Relaxed structures from a DFT study of one triplet O2 molecule in amorphous Na2Si2O5

They can include metastable forms, forms that only their symmetry keeps from distorting, and reference structures, such as a clean host or a free molecule. Many lattices were held, and may come from another functional. Learned potentials proposed many of the starting structures, and made any amorphous part.

A cell of the film (24 Na, 60 O and 24 Si atoms), relaxed in r2SCAN+rVV10:
108
Lattice="11.727 -0.1606 0.0429 -0.1636 11.0935 -0.3904 0.0427 -0.3998 11.1736" pbc="T T T"
Si 6.008 8.619 -0.196
O 5.579 1.452 -0.01
O 4.466 8.47 0.212
Na 0.149 10.604 0.444
O 6.237 5.601 0.459
Na 0.756 7.031 0.66
Na 8.224 1.165 0.753
Na 9.601 7.584 0.921
Na 11.054 2.756 1.099
O 6.973 8.429 1.125
O 1.235 1.661 1.281
Na 7.824 4.181 1.392
Na 2.102 4.543 1.379
O 2.825 6.76 1.576
Si 3.682 8.077 1.593
Si 5.388 1.671 1.687
O -0.052 5.051 1.751
O 3.795 1.257 1.92
O 5.653 3.223 1.891
O 11.382 8.597 1.885
Na 4.796 5.363 2.034
O 2.848 9.438 1.982
O 6.445 0.714 2.4
Si 2.276 1.619 2.479
O 9.439 6.082 2.722
O 4.886 7.962 2.722
Si 6.505 8.198 2.708
O 9.292 2.149 2.967
Si 10.95 5.431 3.074
O 6.971 6.691 3.24
O 2.325 3.047 3.258
Si 2.301 10.037 3.374
O 1.843 0.41 3.525
Si 11.473 8.343 3.455
Na 8.371 0.121 3.584
O 7.011 9.351 3.652
O -0.031 6.857 3.768
O 7.986 4.317 3.879
Si 8.281 5.963 3.9
O 4.067 4.894 4.033
O 1.22 9.041 4.045
Si 9.262 3.237 4.108
Na 5.954 3.418 4.201
O 10.559 4.261 4.2
Na 5.573 0.028 4.319
O 10.401 8.998 4.429
Si 3.261 3.604 4.531
O 3.458 10.184 4.501
Na 2.23 6.604 4.578
Na 5.24 6.476 4.977
O 4.149 2.398 5.097
Na 8.421 8.794 5.243
O 8.62 6.49 5.344
O 2.154 4.223 5.591
O 9.05 2.675 5.651
Na 0.084 10.412 5.676
O 3.877 7.923 5.905
Si 3.851 9.488 5.942
O 5.26 10.333 6.178
Na 10.663 7.421 6.261
O 7.642 0.607 6.491
Na 9.993 4.855 6.669
O 0.446 5.938 6.699
Si 8.161 2.107 6.903
Si 1.27 4.611 6.872
O 5.589 5.441 6.93
Na 3.922 1.356 7.015
O 6.839 3.045 7.012
Si 6.657 10.565 7.005
O 2.844 10.168 7.068
O 0.314 3.288 7.179
O 7.486 9.252 7.23
Na 7.318 6.953 7.335
O 11.37 9.065 7.646
Si 5.905 4.157 7.777
Na 3.84 6.651 7.795
O 0.152 0.675 7.897
O 9.374 6.722 8.145
O 9.047 2.06 8.247
O 2.319 4.766 8.183
Si 0.544 2.175 8.333
O 4.561 3.321 8.32
Na 0.665 7.33 8.513
O 2.176 2.201 8.64
Si 11.563 10.298 8.637
Na 9.165 8.915 8.715
Si 2.699 9.692 8.669
O 6.358 0.289 8.755
O 2.714 8.151 8.885
Si 3.069 3.572 9.021
O 9.915 4.353 8.971
O 6.743 4.569 9.13
O 1.375 10.453 9.289
O 3.914 10.549 9.421
Si 9.751 2.841 9.542
Si 9.824 5.93 9.454
O 11.352 2.363 9.668
O 6.454 7.157 9.803
O 10.507 10.449 9.817
Si 5.617 -0.18 10.12
Si 6.992 5.668 10.326
O 11.061 6.522 10.251
O 6.329 9.694 10.352
O 3.202 3.634 10.585
O 8.581 5.872 10.575
Na 2.691 1.186 10.758
Na 5.432 3.305 10.795
O 9.041 2.61 10.934

A cell of the film with one added O2 (24 Na, 62 O and 24 Si atoms, net moment 2 μB), relaxed in r2SCAN+rVV10:
110
Lattice="11.9785 -0.1079 0.102 -0.11 11.6642 -0.7578 0.1004 -0.7561 10.7014" pbc="T T T"
O 2.895 7.891 -0.371
O 4.655 5.926 -0.333
Na 1.365 10.494 -0.292
Si 8.437 9.388 -0.155
O 9.961 9.935 -0.248
O 7.429 10.686 -0.053
Si 4.415 7.49 0.01
O 4.051 1.727 0.575
O 10.538 0.962 0.944
O 2.164 4.269 0.934
O 9.773 6.274 0.889
Na 4.357 3.994 1.014
Na 11.831 7.577 1.247
O 8.206 8.496 1.162
Na 0.333 2.742 1.313
Na 8.763 2.454 1.362
O 1.674 0.905 1.471
O 7.022 6.237 1.494
Si 8.526 6.902 1.621
O 4.743 7.67 1.604
O 0.545 9.8 1.689
Si 3.164 1.197 1.863
Na 6.266 9.688 1.924
Si 5.681 6.506 2.391
O 3.944 -0.123 2.516
Na 11.731 0.464 2.729
O 4.807 5.258 2.788
Na 10.695 4.924 2.868
O 3.401 2.361 3.035
O 8.305 3.887 3.012
Na 2.387 4.92 2.983
O 0.637 6.375 3.073
O 8.812 7.072 3.236
Si 0.886 9.974 3.207
Si 3.842 11.014 3.32
O 8.789 0.759 3.465
O 11.913 2.821 3.6
Na 5.913 3.461 3.62
O 2.49 10.085 3.596
O 7.689 0.252 3.665
O 6.172 7.379 3.702
O 5.098 10.167 3.727
Na 3.907 8.226 4.08
O 0.264 8.788 4.169
Si 0.577 7.182 4.425
Si 7.661 7.154 4.433
O 0.319 -0.314 4.577
Si 8.344 4.188 4.575
Si 3.363 2.238 4.685
Na 10.067 8.769 4.89
Si 0.314 2.86 5.03
O 9.891 4.499 5.037
O 7.543 5.618 5.005
O 3.771 0.677 5.054
O 9.811 11.134 5.234
O 1.877 2.416 5.302
O 4.343 3.304 5.314
O 2.003 7.207 5.263
O 7.966 8.364 5.366
O 7.627 3.099 5.498
O 11.374 6.597 5.558
O 0.253 4.261 5.892
Si 11.398 0.008 5.984
O 11.408 1.65 6.008
Na 5.955 9.186 5.979
Na 5.49 5.431 6.132
Si 10.912 5.126 6.151
Na 2.699 10.927 6.182
Na 8.906 1.472 6.422
O 3.727 8.83 6.36
Na 5.863 2.292 6.669
Si 2.422 7.988 6.667
Na 8.616 9.903 6.82
O 10.597 8.967 7.101
O 0.328 -0.416 7.178
O 1.28 9.021 7.232
Na 3.031 3.883 7.283
O 6.15 7.283 7.324
Si 11.882 9.774 7.434
Na 8.231 4.182 7.575
O 10.279 5.187 7.597
O 2.549 6.813 7.785
O 5.215 4.093 7.925
O 6.648 10.33 8.084
O 7.641 1.991 8.201
Na 4.586 9.454 8.428
Na 10.503 7.248 8.48
Si 6.74 7.1 8.751
O 5.179 1.209 8.877
Na 0.821 0.948 9.024
O 11.772 10.453 8.964
O 3.049 -0.382 9.188
O 2.138 4.783 9.236
O 7.06 5.521 9.155
O 8.176 7.825 9.177
O 2.822 2.283 9.325
Si 5.812 4.46 9.328
Si 1.925 6.402 9.251
Si 6.642 1.762 9.395
O 9.215 -0.696 9.594
O 0.451 6.844 9.595
Si 3.756 0.955 9.658
Na 11.01 4.662 9.696
Si 10.386 10.701 9.841
O 0.316 2.938 9.909
O 5.609 7.639 9.898
Si 7.615 -0.77 10.031
Si 1.827 3.415 10.123
O 6.315 3.161 10.213
O 7.21 0.734 10.568

A cell of the film with one added O2 (24 Na, 62 O and 24 Si atoms, net moment 2 μB), relaxed in r2SCAN+rVV10:
110
Lattice="11.9785 -0.1079 0.102 -0.11 11.6642 -0.7578 0.1004 -0.7561 10.7014" pbc="T T T"
O 2.852 7.887 -0.372
Na 1.331 10.455 -0.293
O 9.924 9.939 -0.23
Si 8.387 9.414 -0.098
O 7.42 10.729 -0.051
Si 4.379 7.487 -0.011
O 4.025 1.719 0.546
O 2.143 4.27 0.914
O 9.773 6.309 0.863
O 10.5 0.955 0.958
Na 4.339 3.974 0.981
Na 11.838 7.579 1.247
Na 8.731 2.479 1.347
Na 0.326 2.743 1.314
O 8.225 8.545 1.25
O 1.649 0.895 1.431
O 7.023 6.266 1.442
Si 8.525 6.917 1.608
O 4.696 7.633 1.581
O 0.546 9.801 1.699
Si 3.137 1.19 1.837
Si 5.669 6.5 2.332
O 3.917 -0.115 2.498
Na 11.732 0.452 2.724
O 4.837 5.227 2.742
O 6.941 1.189 2.929
Na 2.425 4.942 2.942
Na 10.706 4.925 2.872
O 3.353 2.365 3.004
O 8.297 3.947 3.015
O 0.655 6.375 3.063
Na 7.109 9.669 3.058
O 8.808 7.033 3.232
Si 0.913 9.975 3.21
Si 3.87 11.023 3.292
O 11.893 2.822 3.6
Na 5.91 3.459 3.601
O 2.521 10.081 3.589
O 7.623 0.52 3.701
O 6.162 7.344 3.669
O 5.128 10.207 3.757
Na 3.943 8.25 4.071
O 0.287 8.788 4.171
Si 0.601 7.18 4.416
Si 7.645 7.159 4.412
O 0.352 -0.311 4.587
Si 8.343 4.225 4.583
Si 3.342 2.244 4.654
Na 10.103 8.709 4.914
O 3.783 0.693 5.023
Si 0.3 2.853 5.027
O 9.896 4.493 5.046
O 7.586 5.67 5.072
O 9.786 11.121 5.139
O 7.901 8.523 5.156
O 1.86 2.397 5.293
O 4.312 3.327 5.271
O 2.024 7.209 5.256
O 7.597 3.137 5.481
O 11.389 6.592 5.54
O 0.25 4.25 5.902
Si 11.376 0 5.959
O 11.382 1.642 5.995
Na 5.486 5.432 6.115
Na 5.931 9.188 6.105
Na 2.677 10.927 6.148
Si 10.92 5.13 6.155
Na 8.892 1.497 6.369
O 3.726 8.83 6.4
Na 5.819 2.308 6.642
Si 2.411 7.992 6.671
Na 8.605 9.928 6.781
O 10.556 8.94 7.11
O 0.253 -0.425 7.184
Na 2.98 3.911 7.24
O 1.249 9.022 7.202
O 6.289 7.271 7.264
Si 11.841 9.757 7.438
Na 8.218 4.208 7.572
O 10.276 5.211 7.595
O 2.515 6.811 7.782
O 5.164 4.105 7.894
O 7.606 1.995 8.149
O 6.642 10.32 8.078
Na 4.541 9.517 8.511
Na 10.443 7.253 8.557
Si 6.736 7.085 8.744
O 5.154 1.197 8.843
Na 0.808 0.917 9.047
O 11.743 10.427 8.972
O 7.027 5.501 9.139
O 3.01 -0.367 9.155
O 2.082 4.785 9.218
Si 1.888 6.405 9.248
O 2.805 2.295 9.302
Si 5.766 4.456 9.3
O 8.143 7.798 9.263
Si 6.618 1.759 9.351
O 9.21 -0.691 9.574
Si 3.73 0.961 9.63
O 0.419 6.862 9.591
Na 11.008 4.661 9.687
O 5.535 7.612 9.807
Si 10.357 10.695 9.849
O 0.29 2.92 9.902
Si 7.61 -0.765 10.022
Si 1.799 3.412 10.105
O 6.277 3.153 10.172
O 4.713 5.16 10.344
O 7.203 0.749 10.525

A cell of the film with one added O2 (24 Na, 62 O and 24 Si atoms, net moment 2 μB), relaxed in r2SCAN+rVV10:
110
Lattice="11.9785 -0.1079 0.102 -0.11 11.6642 -0.7578 0.1004 -0.7561 10.7014" pbc="T T T"
O 4.673 5.927 -0.264
O 2.915 7.896 -0.304
O 9.977 9.91 -0.214
Na 1.38 10.491 -0.234
Si 8.451 9.369 -0.12
O 7.447 10.668 -0.01
Si 4.439 7.496 0.058
O 4.081 1.735 0.63
O 10.544 0.922 1.047
O 2.197 4.275 0.996
O 9.806 6.268 0.961
Na 4.391 4 1.092
O 8.217 8.48 1.198
Na 11.856 7.579 1.326
Na 0.369 2.738 1.377
O 1.711 0.904 1.533
Na 8.748 2.306 1.569
O 7.055 6.22 1.569
O 4.788 7.693 1.645
Si 8.555 6.901 1.68
O 0.554 9.813 1.753
Si 3.202 1.2 1.918
Na 6.293 9.695 1.982
Si 5.71 6.529 2.446
O 3.987 -0.117 2.571
Na 11.783 0.459 2.794
Na 10.735 4.916 2.923
O 4.824 5.294 2.858
Na 2.42 4.94 3.036
O 3.444 2.367 3.087
O 8.31 3.837 3.132
O 0.66 6.38 3.155
O 8.844 7.1 3.291
Si 0.919 9.981 3.267
O 7.555 0.573 3.366
Si 3.87 11.015 3.373
O 2.527 10.072 3.634
O 11.946 2.827 3.664
Na 5.96 3.502 3.663
O 6.205 7.421 3.742
O 5.129 10.175 3.789
Na 3.944 8.233 4.155
O 0.297 8.802 4.234
Si 0.615 7.199 4.501
Si 7.687 7.188 4.482
O 0.384 -0.296 4.648
O 7.248 0.673 4.554
Si 3.413 2.245 4.737
Si 8.384 4.226 4.675
O 7.559 5.651 5.039
Na 10.1 8.779 4.953
O 3.777 0.674 5.106
Si 0.361 2.88 5.091
O 9.936 4.574 5.082
O 2.049 7.23 5.324
O 1.934 2.469 5.356
O 4.421 3.286 5.361
O 7.995 8.395 5.418
O 7.704 3.179 5.671
O 11.432 6.63 5.661
O 0.289 4.28 5.949
O 9.964 -0.505 6.028
Si 11.444 0.025 6.043
Na 5.983 9.187 6.048
O 11.471 1.666 6.079
Si 10.956 5.152 6.221
Na 5.551 5.378 6.194
Na 2.723 10.943 6.244
O 3.753 8.854 6.439
Na 8.96 1.491 6.516
Na 5.916 2.296 6.749
Si 2.451 8.004 6.737
Na 8.649 9.931 6.869
O 0.355 -0.405 7.246
O 10.618 8.985 7.166
Na 3.038 3.897 7.327
O 6.18 7.258 7.348
O 1.3 9.03 7.3
Si 11.905 9.786 7.502
Na 8.309 4.164 7.726
O 10.326 5.187 7.669
O 2.566 6.824 7.851
O 5.206 4.081 7.997
O 6.676 10.335 8.133
O 7.678 1.981 8.29
Na 10.54 7.255 8.537
Na 4.601 9.489 8.496
Si 6.755 7.087 8.782
O 5.209 1.207 8.937
O 11.793 10.464 9.034
Na 0.855 0.951 9.083
O 3.068 -0.367 9.246
O 7.067 5.511 9.208
O 8.191 7.809 9.212
O 2.153 4.791 9.297
Si 1.943 6.41 9.317
O 2.853 2.296 9.382
Si 5.818 4.452 9.392
Si 6.668 1.757 9.474
O 9.24 -0.686 9.661
Si 3.784 0.966 9.714
O 0.473 6.854 9.668
Na 11.049 4.665 9.785
O 5.618 7.636 9.918
Si 10.403 10.689 9.911
O 0.347 2.934 9.977
Si 7.638 -0.772 10.088
Si 1.857 3.421 10.184
O 6.328 3.16 10.281
O 7.221 0.722 10.647

A cell of the film with one added O2 (24 Na, 62 O and 24 Si atoms, net moment 2 μB), relaxed in r2SCAN+rVV10:
110
Lattice="11.9785 -0.1079 0.102 -0.11 11.6642 -0.7578 0.1004 -0.7561 10.7014" pbc="T T T"
O 2.909 7.872 -0.399
O 9.942 9.892 -0.272
Na 1.365 10.494 -0.336
Si 8.413 9.355 -0.183
O 7.405 10.656 -0.089
Si 4.421 7.449 -0.017
O 4.031 1.695 0.545
O 10.504 0.919 0.927
O 2.243 4.275 0.913
O 9.784 6.291 0.876
Na 4.424 3.951 0.985
O 8.175 8.479 1.143
Na 11.841 7.566 1.239
Na 8.744 2.422 1.33
Na 0.357 2.761 1.309
O 1.645 0.902 1.433
O 7.029 6.21 1.472
Si 8.525 6.894 1.604
O 4.737 7.63 1.58
O 0.571 9.786 1.661
Si 3.135 1.18 1.831
Na 6.207 9.646 1.846
Si 5.688 6.478 2.367
O 3.907 -0.141 2.489
Na 11.719 0.457 2.704
O 4.826 5.225 2.767
Na 10.668 4.901 2.864
O 3.368 2.344 3.001
O 8.343 3.889 2.97
Na 2.433 4.927 2.959
O 0.639 6.337 3.043
O 8.809 7.065 3.22
Si 0.881 9.957 3.186
Si 3.833 11.012 3.297
O 11.877 2.813 3.569
Na 5.895 3.44 3.626
O 2.48 10.091 3.602
O 6.167 7.363 3.674
O 5.098 10.164 3.676
O 0.181 11.321 3.795
Na 3.902 8.224 4.037
O 0.257 8.754 4.129
Si 0.571 7.149 4.392
Si 7.652 7.134 4.411
Si 8.329 4.166 4.536
Si 3.319 2.228 4.649
Na 10.058 8.718 4.862
O 3.792 0.684 5.025
Si 0.274 2.827 4.997
O 7.531 5.596 4.969
O 9.86 4.448 5.065
O 1.996 7.184 5.232
O 9.774 11.085 5.176
O 1.826 2.338 5.261
O 4.258 3.334 5.269
O 7.557 3.073 5.41
O 7.954 8.331 5.357
O 11.365 6.555 5.519
Si 11.353 -0.018 5.949
O 0.245 4.222 5.874
Na 5.945 9.167 5.939
O 11.346 1.623 5.955
Si 10.908 5.094 6.144
Na 5.468 5.428 6.092
Na 2.666 10.925 6.159
Na 8.773 1.368 6.259
O 3.713 8.827 6.316
Na 5.771 2.291 6.6
Si 2.409 7.985 6.627
Na 8.608 9.864 6.788
O 10.585 8.933 7.072
O 0.274 -0.418 7.158
Na 2.962 3.926 7.21
O 1.263 9.021 7.177
O 6.117 7.274 7.298
Si 11.858 9.759 7.404
Na 8.256 4.105 7.53
O 10.298 5.167 7.599
O 2.538 6.819 7.757
O 5.144 4.083 7.867
O 7.515 1.894 8.044
O 6.633 10.276 8.041
Na 4.574 9.406 8.39
Na 10.494 7.231 8.475
Si 6.73 7.065 8.712
O 5.113 1.131 8.827
O 10.204 1.857 8.828
O 11.75 10.424 8.941
Na 0.776 0.948 9.028
O 7.043 5.474 9.076
O 2.976 -0.42 9.189
O 2.156 4.781 9.205
Si 1.931 6.398 9.226
O 8.166 7.781 9.152
Si 7.486 10.852 9.227
Si 6.585 1.693 9.294
O 2.805 2.258 9.296
Si 5.785 4.424 9.257
O 9.199 -0.749 9.564
Si 3.706 0.912 9.636
O 0.46 6.837 9.581
O 9.64 2.532 9.68
Na 11.044 4.703 9.726
Si 10.365 10.658 9.821
O 0.35 2.966 9.943
O 5.62 7.598 9.882
O 6.3 3.108 10.106
Si 1.872 3.42 10.113
O 4.767 5.131 10.339
O 7.19 0.702 10.483

A cell of the film (24 Na, 60 O and 24 Si atoms), relaxed in r2SCAN+rVV10:
108
Lattice="11.9785 -0.1079 0.102 -0.11 11.6642 -0.7578 0.1004 -0.7561 10.7014" pbc="T T T"
O 2.892 7.896 -0.353
O 4.654 5.934 -0.332
Na 1.346 10.458 -0.293
O 9.961 9.942 -0.245
Si 8.436 9.402 -0.146
Si 4.411 7.493 0.029
O 7.432 10.707 -0.044
O 4.044 1.732 0.563
O 2.169 4.28 0.923
O 9.776 6.298 0.911
O 10.523 0.961 0.963
Na 4.361 3.996 1.004
O 8.199 8.513 1.171
Na 0.334 2.745 1.302
Na 11.84 7.566 1.257
O 1.665 0.9 1.44
Na 8.751 2.424 1.403
O 7.021 6.255 1.507
Si 8.524 6.922 1.638
O 4.729 7.663 1.626
O 0.538 9.794 1.694
Si 3.151 1.196 1.844
Na 6.208 9.698 1.845
Si 5.679 6.502 2.406
O 3.929 -0.126 2.497
Na 11.745 0.461 2.726
O 4.812 5.245 2.788
Na 10.691 4.918 2.882
O 3.377 2.354 3.025
O 8.313 3.906 3.01
Na 2.389 4.923 2.972
O 0.642 6.372 3.081
Si 0.881 9.969 3.212
O 8.801 7.094 3.254
Si 3.837 11.014 3.303
O 11.916 2.83 3.592
Na 5.91 3.46 3.628
O 2.488 10.083 3.591
O 6.157 7.363 3.73
O 5.104 10.173 3.691
Na 3.905 8.235 4.081
O 0.26 8.785 4.176
Si 0.574 7.18 4.433
Si 7.653 7.155 4.454
O 0.318 -0.317 4.58
Si 8.34 4.187 4.576
Si 3.347 2.233 4.676
Na 10.052 8.767 4.891
O 3.768 0.674 5.039
Si 0.305 2.858 5.024
O 7.55 5.618 5.026
O 9.885 4.479 5.057
O 9.795 11.126 5.213
O 1.863 2.396 5.3
O 4.323 3.302 5.307
O 1.996 7.209 5.277
O 7.954 8.358 5.397
O 7.603 3.093 5.476
O 11.367 6.588 5.558
O 0.253 4.255 5.894
Si 11.38 0.009 5.975
O 11.384 1.65 5.989
Na 5.949 9.198 5.98
Na 5.479 5.457 6.134
Si 10.912 5.118 6.16
Na 2.677 10.94 6.158
O 3.719 8.852 6.346
Na 8.87 1.456 6.384
Na 5.849 2.308 6.671
Si 2.419 8.008 6.669
Na 8.613 9.908 6.828
O 10.592 8.968 7.106
O 0.304 -0.403 7.178
O 1.275 9.04 7.23
Na 3.023 3.886 7.273
O 6.111 7.316 7.354
Si 11.872 9.785 7.436
Na 8.227 4.197 7.561
O 10.284 5.187 7.608
O 2.56 6.847 7.8
O 5.212 4.114 7.918
O 6.646 10.345 8.092
O 7.644 2.004 8.19
Na 4.584 9.465 8.417
Na 10.504 7.251 8.485
Si 6.728 7.122 8.769
O 5.186 1.227 8.871
Na 0.829 0.947 9.029
O 11.767 10.464 8.967
O 3.053 -0.362 9.159
O 2.137 4.798 9.226
O 7.055 5.541 9.154
O 8.167 7.844 9.185
O 2.829 2.301 9.312
Si 5.81 4.476 9.323
Si 1.927 6.417 9.256
Si 6.65 1.778 9.388
O 9.216 -0.686 9.597
Si 3.759 0.969 9.642
O 0.455 6.862 9.601
Na 10.996 4.661 9.712
Si 10.383 10.709 9.848
O 0.32 2.946 9.901
O 5.611 7.654 9.937
Si 7.617 -0.753 10.035
Si 1.83 3.427 10.112
O 6.321 3.178 10.203
O 7.216 0.754 10.565

A cell of the film with one added O2 (24 Na, 62 O and 24 Si atoms, net moment 2 μB), relaxed in r2SCAN+rVV10:
110
Lattice="11.2105 -0.1747 -0.1091 -0.1745 11.1245 -0.1094 -0.1014 -0.1019 11.551" pbc="T T T"
Si 7.415 4.886 -0.015
O 6.493 6.337 0.072
Na 9.244 8.066 0.27
Na 0.56 1.414 0.403
Si 2.07 4.442 0.644
O 1.416 10.326 0.604
Na 5.99 2.654 0.715
Na 9.861 3.551 1.079
O 5.952 8.682 1.266
O 1.262 3.324 1.423
O 7.632 4.189 1.395
O 8.553 0.14 1.465
Si 6.318 7.088 1.491
O 2.762 5.509 1.717
O 10.914 8.483 1.849
Na 3.308 1.591 1.891
Si 0.534 9.992 1.972
O 5.246 0.075 2.068
Na 0.679 6.663 2.116
O 11.08 0.059 2.235
O 7.793 7.087 2.199
O 5.204 6.357 2.398
Si 5.431 9.743 2.437
O 4.689 3.709 2.506
Si 4.104 5.165 2.623
Si 9.566 0.585 2.66
O 9.691 2.119 3.005
O 4.125 8.924 3
O 1.672 10.005 3.152
Na 8.233 3.834 3.5
O 9.95 6.083 3.465
Na 5.408 1.814 3.566
Na 0.758 2.978 3.649
Si 8.448 6.792 3.673
O 6.5 9.726 3.67
Si 2.795 9.088 3.835
O 8.922 10.904 3.939
O 2.856 1.963 4.112
O 2.079 7.632 4.061
O 3.642 5.491 4.221
O 8.718 8.318 4.247
Na 10.974 8.277 4.343
O 1.006 5.363 4.541
Si 7.899 9.721 4.482
O 7.607 5.902 4.668
Na 5.772 4.767 4.889
Si 10.602 5.392 4.911
Si 2.341 6.215 4.853
O 6.933 2.708 5.053
O 10.013 3.952 5.168
Na 9.067 1.967 5.276
O 3.173 9.743 5.277
Si 3.194 1.865 5.633
O 5.329 7.815 5.769
O 4.788 1.418 5.928
O 10.445 6.546 5.993
O 7.64 9.9 6.033
O 0.551 9.705 6.1
Si 2.001 10.264 6.311
Na 5.404 10.383 6.267
O 2.253 0.779 6.444
Si 6.198 2.25 6.394
O 2.557 6.584 6.423
O 3.013 3.272 6.506
O 5.796 6.924 6.472
Na 9.831 10.536 6.538
Na 8.576 4.77 6.777
Na 8.409 7.712 6.865
O 5.548 3.654 7.066
O 7.003 1.446 7.491
Si 4.046 3.665 7.699
Na -0.017 8.003 7.723
O 2.561 9.854 7.785
Si 2.951 6.488 7.99
O 3.867 5.185 8.219
O 9.41 9.115 8.317
Na 7.378 10.45 8.358
O 8.035 6.255 8.538
O 3.871 7.719 8.487
O 10.435 0.465 8.638
Na 1.472 0.65 8.59
O 5.108 10.1 8.615
O 9.642 4.164 8.797
Si 3.745 9.342 8.778
O 3.893 2.649 8.923
O 1.623 6.393 8.895
Na 5.941 5.837 9.28
Si 10.135 10.165 9.26
Na 5.667 1.297 9.377
Na 8.153 2.494 9.394
Si 9.168 5.552 9.419
Na 10.91 2.543 9.49
O 10.486 6.604 9.679
O 0.505 9.801 9.666
O 1.695 1.96 10.236
Si 0.772 6.501 10.289
O 3.081 9.538 10.28
Si 3.196 2.429 10.443
O 6.619 3.895 10.404
O 7.309 0.432 10.602
Si 1.55 9.355 10.807
O 9.457 10.226 10.775
O 8.774 5.413 11.038
O 1.333 7.775 11.137
O 4.186 1.463 11.223
O 9.573 1.74 11.25
O 3.153 3.924 11.165
Na 5.156 10.607 11.248
O 0.882 5.265 11.325
Si 8.69 0.414 11.4

A cell of the film with one added O2 (24 Na, 62 O and 24 Si atoms, net moment 2 μB), relaxed in r2SCAN+rVV10:
110
Lattice="11.2105 -0.1747 -0.1091 -0.1745 11.1245 -0.1094 -0.1014 -0.1019 11.551" pbc="T T T"
Si 7.439 4.902 -0.022
O 6.513 6.351 0.074
Na 9.23 8.069 0.298
Na 0.555 1.396 0.413
Si 2.065 4.431 0.627
O 1.427 10.322 0.624
Na 5.977 2.699 0.675
Na 9.864 3.55 1.1
O 5.947 8.673 1.284
O 1.242 3.328 1.411
O 7.641 4.204 1.39
O 8.531 0.171 1.491
Si 6.313 7.078 1.502
O 2.75 5.503 1.701
O 10.911 8.482 1.848
Na 3.336 1.563 1.895
Si 0.528 9.991 1.986
O 5.231 0.06 2.076
Na 0.665 6.664 2.11
O 7.776 7.079 2.226
O 11.064 0.053 2.259
O 5.198 6.326 2.391
O 4.657 3.681 2.477
Si 5.417 9.731 2.453
Si 4.088 5.142 2.609
Si 9.558 0.617 2.677
O 9.713 2.152 3.009
O 4.112 8.899 3.001
O 1.662 9.987 3.172
Na 5.478 1.826 3.529
Na 8.246 3.897 3.498
O 9.924 6.121 3.49
Na 0.773 2.946 3.645
Si 8.437 6.856 3.709
O 6.473 9.73 3.7
Si 2.782 9.055 3.838
O 2.056 7.601 4.049
O 9.047 -0.146 4.074
O 2.846 1.885 4.132
O 3.619 5.461 4.205
O 8.753 8.397 4.198
Na 10.988 8.325 4.354
Si 7.89 9.756 4.492
O 0.982 5.336 4.576
O 7.577 6.053 4.764
Na 5.766 4.858 4.934
Si 10.58 5.445 4.935
Si 2.327 6.19 4.852
O 6.956 2.796 5.039
O 9.912 4.045 5.194
Na 9.051 2.017 5.267
O 3.175 9.667 5.295
Si 3.27 1.824 5.633
O 4.879 1.415 5.872
O 10.497 6.625 5.995
O 7.63 9.887 6.046
O 0.532 9.817 6.078
Na 5.387 10.332 6.207
Si 2.021 10.236 6.328
O 0.05 2.135 6.376
Si 6.253 2.271 6.372
O 2.594 6.575 6.412
O 2.444 0.725 6.541
O 3.091 3.251 6.473
Na 9.804 10.62 6.572
Na 8.472 4.764 6.787
Na 8.415 7.719 6.861
O 5.593 3.645 7.094
O 0.411 2.87 7.29
O 7.082 1.464 7.452
Si 4.08 3.651 7.699
Na 0.009 8.079 7.734
O 2.486 9.694 7.795
Si 2.996 6.49 7.978
O 3.886 5.171 8.21
O 9.399 9.139 8.338
Na 7.357 10.436 8.336
O 8.033 6.269 8.539
O 3.964 7.692 8.472
Na 1.447 0.632 8.601
O 5.05 10.142 8.568
O 10.414 0.485 8.715
O 9.627 4.159 8.787
Si 3.735 9.309 8.77
O 3.893 2.639 8.92
O 1.673 6.435 8.895
Na 5.672 1.281 9.338
Na 5.943 5.865 9.302
Si 10.115 10.173 9.305
Na 8.171 2.477 9.382
Si 9.175 5.559 9.403
Na 10.907 2.577 9.589
O 10.509 6.593 9.632
O 0.488 9.807 9.701
O 1.702 1.936 10.249
Si 0.787 6.502 10.269
O 3.078 9.497 10.278
Si 3.203 2.41 10.441
O 6.645 3.914 10.394
O 7.303 0.424 10.601
Si 1.546 9.345 10.825
O 9.441 10.218 10.823
O 8.798 5.432 11.032
O 4.202 1.449 11.213
O 3.161 3.904 11.166
O 1.313 7.766 11.155
O 9.56 1.741 11.278
O 0.893 5.245 11.28
Na 5.154 10.606 11.256
Si 8.673 0.417 11.421
